First-principles data

NbAsSe5 (space group P21/m), sheet, 2 layers; HSE06+D3(BJ); computed band gap 0.0 eV
ScAg4 (space group I4/m), (110) surface, 13.8 Å film; r²SCAN; computed band gap 0.0 eV
(001)-oriented CaCo4Sn6 surface (space group I-42m, tetragonal), thickness t = 4.6 Å; r²SCAN+rVV10; computed band gap 0.0 eV
GaNbO4 (gallium niobate) (space group C2/m, monoclinic); mBJ; computed band gap 4.5 eV